At the r²SCAN level, Zn as a dilute alloying solute in epsilon-Ag3Sn (space group Pmmn, orthorhombic) shows a solution energy of Zn on the Ag site of 0.18 eV, an E_sol(Zn_Ag) at the solubility limit of 0.29 eV, a misfit volume of substitutional zinc on the silver sublattice of -1.7 Å3 and a Zn_Ag–vacancy binding energy of 0.07 eV.